Calculations on Sc2CS (R3m) with vdW-DF yield a computed smallest direct gap of 0.713 eV.
With QSGW, we obtain for SnGe4Si (Imm2, no. 44) (remark: doubtful) a computed smallest direct gap of 0.847 eV.
Calculations on Rb3KI4 (Cmmm, no. 65) ((001) plane strained biaxially by -2%) with HSE06 yield a computed smallest direct gap of 4.858 eV.
Calculations on HfO2 (Pca21) (+1% uniaxial strain along [100]) with CAM-B3LYP yield a computed smallest direct gap of 9.490 eV. Experiment gives unstrained HfO2 (phase not stated) a smallest direct gap of 5.9 eV.